DFT results

Calculations on CdIn<sub>2</sub>SiO<sub>6</sub> (space group I4/m, no. 87) with MACE-MPA-0 (machine-learned potential) yield a volume of 11.8 Å³/atom.
Calculations on BaLaZr<sub>2</sub>O<sub>6</sub> (space group Fm-3m, no. 225) with DFT (r2SCAN) yield a volume of 14.6 Å³/atom.